With ωB97X-D3(BJ), we obtain for the transition state of the gas-phase protolysis Ti(N(CH3)2)3Cp + CH3OH → Ti(N(CH3)2)3(CH3O) + CpH (via the spin-singlet route) a length of the forming H–C bond of 1.40 Å and a Mayer bond order of the developing hydrogen–carbon bond of 0.49.
With BEEF-vdW + harmonic transition-state theory on rescaled rev-vdW-DF2 geometries and vibrations, we obtain for inward transport of atomic nitrogen at the Al₃Ta (110) facet terminated by aluminum (1.4 N nm⁻², initial state: lowest-energy site ≤ 2.15 Å deep, final state: lowest-energy site 2.15–5 Å deep) (remark: not checked against measurements) a base-10 logarithm of the rate constant in s⁻¹ at 200 °C of 0.2, a base-10 logarithm of the rate constant in s⁻¹ at 300 °C of 2.4 and a base-10 logarithm of the rate constant in s⁻¹ at 400 °C of 3.9.
With LDA + Kubo-Greenwood on PBEsol geometries, we obtain for W₆₀Si₁₅C₂₅ (amorphous) (generated by the melt-quench method, ionic motion neglected) (remark: the same calculation in r2SCAN missed its lab check on glasses; a learned potential made the glass) a residual resistivity ρ_0 of 160 μΩ cm.
Calculations on wurtzite AlN with Sr on 12.5% of the cation sites and Zr on 12.5% of the cation sites (stress-free, one quasi-random Al36Sr6Zr6N48 cell, lowest unconstrained path found for polarization reversal in 48 formula units) with DFT (PBEsol) (remark: not checked against measurements) yield a barrier height for polarization switching of 45.3 meV per formula unit.
Calculations on Ni3Al in Pm-3m (L12 structure, in tension along [110], other stresses relaxed) with DFT (PBEsol) yield an energy relative to the unstrained structure at 1% tensile strain of 0.9 meV per atom, an energy relative to the unstrained structure at 2.5% tensile strain of 5.1 meV per atom, an energy relative to the unstrained structure at 5% tensile strain of 17.2 meV per atom, an energy relative to the unstrained structure at 6.2% tensile strain of 24.8 meV per atom, an energy relative to the unstrained structure at 7.5% tensile strain of 32.6 meV per atom and an energy relative to the unstrained structure at 10% tensile strain of 47.9 meV per atom.
With DFT (r2SCAN), we obtain for an O atom (bonded to 3 Ga and 1 Zn; 3.72 Å from the defect) at interstitial H (charge +1; as a hydroxyl; nearest metals Ga at 2.4 Å, Zn at 2.4 Å, Zn at 2.5 Å, Zn at 2.9 Å and Zn at 3.0 Å) in amorphous GaZnO_x (Ga/Zn = 1/2) (remark: not checked against measurements; a learned potential made the glass; includes a lasting rearrangement of the glass; without the cell's charged background, about 0.2 eV higher per unit of positive charge; with the core hole its sign may differ) an initial-state O 1s core-level binding energy shift relative to the O average in the defect-free film of 1.03 eV and an initial-state O 1s core-level shift (CLS) from the same atom's binding energy in the pristine structure of 0.24 eV.
With HSE06 at r2SCAN's lattice, we obtain for Si on the Ga site next to an As vacancy in zinc-blende AsGa in No. 216 (charge 0, Cs symmetry, local vibrational mode: the 2nd highest of 3) a harmonic wavenumber for a supercell of 64 lattice sites with single-k-point sampling of 332 cm⁻¹.
Calculations on MeOH adsorbed on bare amorphous Al2O3 (molecular adsorption, coverage 0.90 nm⁻²) with rev-vdW-DF2//r2SCAN+rVV10 (remark: not checked against measurements; one small patch, and a learned potential made the glass; at best metastable, as a reacted form is lower in r2SCAN+rVV10) yield an electronic adsorption energy ΔE_ads, exothermic negative of -1.35 eV.
With DFT (PBEsol), we obtain for the band of the umbrella of GeH3 bonded to Si (mixed with the umbrella of GeH3 bonded to Ge; one mode per cell) at the reacting site after the step Ge2H6(g) → GeH3* + GeH3* (at the two atoms of one dimer (bare Si and bare Ge)) on (001) face of silicon (2×1 structure, rest of the surface covered with H) (lateral cell size 2.4 nm²) (remark: not checked against measurements; the product may have lower forms) an infrared intensity I_⊥ (per cell, field perpendicular to the surface plane) of 140 km/mol.
Calculations on the loss of H⁺ from the neutral complex [Au(C₅H₇O₂)(H₂O)] to give [Au(C₅H₇O₂)(OH)]⁻ in water (ligand, in any protonation state: acetylacetonate) with DLPNO-CCSD(T)/CBS//B3LYP-D4 plus ωB97M-V/SMD solvation with no outer waters and a literature proton hydration energy (remark: the same calculation in ωB97M-V/SMD missed its lab check; the method's mean absolute error on like measurements is 4.4 log units) yield a pK_a at 25 °C of 9.3.
Calculations on a Zn atom (bonded to 4 O; to 5 O without the defect; 3.28 Å from the defect) at an O vacancy with one H 2.3 Å away (charge -1; as H on metal; the missing O was bonded to 1 Ga and 3 Zn; the metals nearest to the vacant site are Ga at 1.5 Å, Zn at 1.7 Å, Zn at 1.7 Å, Zn at 2.6 Å and In at 3.4 Å) in amorphous oxide with a metal composition of In:Ga:Zn = 1:3:6 with DFT (r2SCAN) (remark: not checked against measurements; a learned potential made the glass; metals trap two of the electrons, and in HSE06 such forms are almost never as stable as charge +1; without the cell's charged background, about 0.2 eV higher per unit of positive charge; with the core hole its sign may differ) yield an initial-state Zn 1s core-level binding energy shift relative to the Zn average in the defect-free film of 0.14 eV and an initial-state Zn 1s core-level shift (CLS) from the same atom's binding energy in the pristine structure of 0.23 eV.
With LAK on r2SCAN geometries, we obtain for a Zn atom (bonded to 4 O; 3.90 Å from the defect) at an O vacancy (charge +2; the missing O was bonded to 2 Ga and 1 Zn; nearest metals Zn at 2.5 Å, Ga at 2.9 Å, Ga at 2.9 Å, Zn at 2.9 Å and Ga at 3.1 Å) in amorphous GaZnO_x (Ga/Zn = 1/1) (remark: such values missed their lab check; a learned potential made the glass; includes a lasting rearrangement of the glass) an electric quadrupole interaction constant C_Q(⁶⁷Zn) of 36.4 MHz.
With rev-vdW-DF2//r2SCAN+rVV10, we obtain for the etch reaction MgCl2(s) + 2 Htfac(g) → Mg(tfac)2(g) + 2 HCl(g) (tfac = trifluoroacetylacetonate) of MgCl₂ (bulk) in R-3m (remark: only r2SCAN+rVV10 has a lab check's verdict) an overall reaction energy, normalised to the number of atoms removed of 1.25 eV.
Calculations on a Zn atom (bonded to 4 O at 1.93 to 2.06 Å) in amorphous oxide with a metal composition of In:Ga:Zn = 1:1:2 (defect-free, melt-quenched sample 7) with DFT (r2SCAN) (remark: such values missed their lab check; a learned potential made the glass) yield an electric quadrupole interaction constant C_Q(⁶⁷Zn) of 15.7 MHz and an electric field gradient asymmetry parameter of 0.38.
Calculations on low-k OSG hydrolysis in water with NH₃ assisting (cluster Si(CH₃)₂(OH)-OSi(OH)₃, Si-O bond broken) (3 additional explicit water molecules, 1 M etchant, associative mechanism) with ωB97M-V/SMD//B3LYP-D4 (remark: this method missed its lab check; the change with temperature is unreliable) yield a Gibbs free energy barrier at 80 °C (largest rise from the reactants or any preceding minimum) of 100.8 kJ/mol and a base-10 logarithm of the per-bond Eyring rate in s⁻¹ at 80 °C and an etchant concentration of 1 mol L⁻¹ of -2.0.
Calculations on the reaction Hf(CH3)2Cp2* + H* → Hf(CH3)2(Cp)* + CpH* on Hf/N-terminated HfN(100) with harmonic transition-state theory on rev-vdW-DF2 (remark: this method missed its lab check on barriers; the saddle is only one stage's, and another may be higher; DFT didn't follow the whole path) yield a log10 of the reverse rate constant in s⁻¹ at 300 °C, per site at unit coverages of -8.4.